First-principles data

According to DFT (r2SCAN), a S dopant on an O site in tetragonal TiPbO3 in P4mm, No. 99 (on the 1b site with 1 Ti neighbours at a mean 1.76 Å) has a Bader charge on S for defect charge state q = +6 of 1.87 e and a Bader charge on S for defect charge state q = 0 of -1.06 e.
At the DFT (r2SCAN) level, a S dopant on an O site in TiZrPb2O6 in R3m, No. 160 (on the 9b site with 1 Ti + 1 Zr neighbours at a mean 2.05 Å) shows a Bader charge on S for defect charge state q = +6 of 1.86 e and a Bader charge on S for defect charge state q = 0 of -1.11 e.
At the DFT (r2SCAN) level, a S dopant on a N site in Al3YN4 in Cm, No. 8 (an ordered alloy, on the 2a site with 4 Al neighbours at a mean 2.02 Å) shows a Bader charge on S for defect charge state q = +1 of -1.68 e.
According to DFT (r2SCAN), a S dopant on a N site in Al7GaN8 in Cm, No. 8 (an ordered alloy, on the 4b site with 4 Al neighbours at a mean 1.89 Å) has a Bader charge on S for defect charge state q = +1 of -1.74 e.
According to DFT (r2SCAN), a S dopant on a N site in α-Si3N4 (on the 6c site with 3 Si neighbours at a mean 1.73 Å) (remark: this charge state isn't settled) has a Bader charge on S for defect charge state q = +1 of -1.58 e, a Bader charge on S for defect charge state q = -1 of -1.54 e, a Bader charge on S for defect charge state q = -2 of -1.44 e and a Bader charge on S for defect charge state q = -3 of -1.37 e.
At the r²SCAN+rVV10 level, a S dopant on an As site in AlIn3As4 in P-43m, No. 215 (an ordered alloy) shows a Bader charge on S for defect charge state q = +1 of -1.18 e.
At the DFT (r2SCAN) level, S on O's site in ferroelectric LiTaO3 in R3c shows a Bader charge on S for defect charge state q = +4 of 1.15 e, a Bader charge on S for defect charge state q = +2 of -0.09 e and a Bader charge on S for defect charge state q = 0 of -1.13 e.
At the hybrid DFT (HSE06) level, S adatom on a freestanding 2H-MoTe2 monolayer (remark: such sites, shapes and spins missed their lab check) shows a Bader charge on S (q = -1) of -0.72 e.
At the DFT (r2SCAN) level, S on O's site in tetragonal BaTiO3 in P4mm (on the 1b site with 2 Ti neighbours at a mean 2.05 Å) (remark: the perfect host is probably unstable at 0 K) shows a Bader charge on S for defect charge state q = +3 of 0.30 e, a Bader charge on S for defect charge state q = +2 of -0.17 e and a Bader charge on S for defect charge state q = 0 of -1.15 e.
According to DFT (r2SCAN), a S dopant on a N site in Al7ScN8 in Cm, No. 8 (an ordered alloy, on the 2a site with 4 Al neighbours at a mean 1.94 Å) has a Bader charge on S for defect charge state q = +1 of -1.72 e.
At the r²SCAN+rVV10 level, S on Te's site in rhombohedral Sb2Te3 in R-3m (on the 6c site with 3 Sb neighbours at a mean 3.00 Å) shows a Bader charge on S for defect charge state q = 0 of -0.80 e.